Calculated properties

[PET-OMat-S (machine-learned potential)] Pt2GeSi [P2_1]: bulk modulus = 112 GPa
[MACE-MPA-0 (machine-learned potential)] ScSb5O12 [R-3m]: bulk modulus = 103 GPa